Simulation summary

Co<sub>2</sub>Ni<sub>3</sub>Al<sub>3</sub> in Amm2 was studied in MEAM (force field), where its average volume per atom equals 11.8 Å³ per atom.